First-principles data

* gas-phase ion-pair formation e⁻ + Ir(PMe3) → Ir⁻ + PMe3⁺ + e⁻: PBE0-D3(BJ)//ωB97X-D3(BJ) (remark: not checked against measurements) thermodynamic threshold energy at 0 K 8.89 eV
* hydrogen diffusion along the Σ11 (113)[1-10] symmetric tilt grain boundary in face-centered cubic rhodium: r²SCAN (remark: this method missed its lab check) hydrogen interstitial migration energy in the [1-10] direction 0.26 eV, hydrogen interstitial migration energy in the [33-2] direction 0.41 eV
* the reaction Mo(CH2CHCH2)Cp(CO)2* → Mo(cyclo[CCHCHCHCH])(CH2CHCH2)(CO)2* + H* on Mo(110) precovered with 2.9 CH2CHCH2 per nm², 1.75 nm² cell: harmonic transition-state theory on r²SCAN+rVV10//rev-vdW-DF2 (remark: the same calculation in rev-vdW-DF2 missed its lab check on clean surfaces' barriers; the layer rearranges into a higher form than its reference, and a lower one may exist; an adsorbed state may be short-lived; the search may have missed a lower arrangement of the layer; may be too fast, as any rise to the separated fragments isn't counted) log₁₀ of the forward rate constant kf (s⁻¹) at 200 °C 0.6, log₁₀ of the forward rate constant kf (s⁻¹) at 300 °C 2.6, log₁₀ of the forward rate constant kf (s⁻¹) at 400 °C 4.0
* In–P bond oxidation in In(OH)2(H2O)-PH2 (InP cluster model) by aqueous H2O2, 3 further explicit waters, etchant at 1 mol/L, multistep oxidation: DLPNO-CCSD(T)/CBS//B3LYP-D4 plus ωB97M-V/SMD solvation (remark: this method missed its lab check; the metal has fewer neighbors than in many solids, so may react far more easily than its film; the metal may hold too few waters; ωB97M-V's barriers on metals are below measured ones) largest free energy barrier at 25 °C measured from the reactants or any preceding minimum 98.7 kJ mol⁻¹, log10 of the reaction rate per bond in 1/s from the Eyring equation at 25 °C with 1 M etchant -4.5
* adsorbate cyclo[CH2CH2CH2CH2CH2CH2CHCH] on an IrAl(110) slab with Al and Ir both in the terminating layer: rev-vdW-DF2 adsorption zero-point energy difference, adsorbed minus free state 0.03 eV, net charge of the adsorbed species by Bader analysis -0.18 e, work-function difference between the surface with and without the adsorbate, one adsorbate per 1.02 nm² -0.91 eV, highest-frequency harmonic mode of the adsorbate 2975 cm-1
* HCOOH adsorbed at the bare (010) face of β-Ga2O3, coverage 0.73 per nm², intact: r²SCAN+rVV10 (remark: the surface is metastable, as it has a lower form; at best metastable, as a reacted form is lower in r2SCAN+rVV10; a bond of the surface opens) net charge of the adsorbed species by Bader partitioning -0.14 e, vacuum energy level shift on adsorption 0.03 eV
* HfZrO4 (hafnium zirconate) (No. 7), Al–F defect pair (Al_{Zr}–F_{O}), polar orthorhombic phase, Hf and Zr in alternate (001) planes, charge 0, on the O site with 2 Zr at 2.04 to 2.16 Å and 1 Hf at 2.13 Å, atom: Al with 5 O at 1.90 to 1.98 Å and 1 F at 1.98 Å, part of the defect: r²SCAN QTAIM atomic charge of Al in the ground state 2.53 e
* As substituting for S in free-standing monolayer GaS: r²SCAN+rVV10 (remark: such values missed their lab check) (+1/0) level relative to the valence band maximum -0.09 eV, (+1/0) level's depth below the conduction band minimum 2.90 eV, (+1/0) charge transition level relative to the vacuum level -6.58 eV, (0/-1) level relative to the valence band maximum 1.06 eV, (0/-1) level's depth below the conduction band minimum 1.74 eV, (0/-1) charge transition level relative to the vacuum level -5.43 eV